Computed values

TaNb4C5 (R-3m), neutral Nb vacancy (site 2 of 2), 40-atom cell / hybrid DFT (HSE06) / D(E) averaged from about 0.4 eV below to about 0.4 eV above E_F 0.263 states/eV per atom
Ag2Cu7 (P-31m), neutral Ag vacancy, 27-atom cell / hybrid DFT (HSE06) / D(E) averaged from about 0.4 eV below to about 0.4 eV above E_F 0.236 states/eV per atom
InGa5N5As (Cm), neutral N-site vacancy (site 4 of 5), 36-atom simulation cell / hybrid DFT (HSE06) / D(E) averaged from about 0.4 eV below to about 0.4 eV above E_F 0.100 states/eV per atom
Mo12IrNiAl2 (Pmm2), neutral Al-site vacancy (site 1 of 2), 32-atom simulation cell / hybrid DFT (HSE06) (remark: doubtful: the average over energy may be far from the value at the Fermi level itself, and can even change the other way) / D(E) averaged from about 0.4 eV below to about 0.4 eV above E_F 0.653 states/eV per atom
Mg3HfAu4 (P4/mmm), Ag at the Mg position (site 1 of 2), 1 out of 12 / DFT (PBEsol) / D(E) averaged from about 0.4 eV below to about 0.4 eV above E_F 0.452 states/eV per atom
Pt3Al (Pm-3m), Pd at the Al position, 25% Pd doping / optB88-vdW / D(E) averaged from about 0.4 eV below to about 0.4 eV above E_F 0.868 states/eV per atom
LaCuIrGe2 (I-4m2), Co substituting for Ir, 1 in 5 / AM05 / D(E) averaged from about 0.4 eV below to about 0.4 eV above E_F 0.664 states/eV per atom / spin polarization around the Fermi energy -7.90 % / cell spin magnetic moment 1.377 μ_B / max. atomic spin moment m_s 1.028 μ_B
ScSbTe (Pnma) / DFT (PBEsol) / D(E) averaged from about 0.4 eV below to about 0.4 eV above E_F 0.125 states/eV per atom
RhBiS2 (R-3m), neutral S-on-Rh antisite, 28-atom cell / DFT (r2SCAN) / D(E) averaged from about 0.4 eV below to about 0.4 eV above E_F 0.255 states/eV per atom
Nb2WReSe8 (Pmm2), neutral Se vacancy (site 3 of 4), 24-atom cell / DFT-LDA / D(E) averaged from about 0.4 eV below to about 0.4 eV above E_F 0.536 states/eV per atom / cell spin magnetic moment 0.005 μ_B / max. atomic spin moment m_s 0.001 μ_B
Hf2ZrC3 (P-3m1), Nb substituting for Zr, 12.5% Nb / hybrid DFT (HSE06) / D(E) averaged from about 0.4 eV below to about 0.4 eV above E_F 0.111 states/eV per atom
Co8Fe4SiGe3 (Pm-3m) / OFR2 / D(E) averaged from about 0.4 eV below to about 0.4 eV above E_F 0.851 states/eV per atom / spin polarization around the Fermi energy -57.87 % / max. atomic spin moment m_s 2.939 μ_B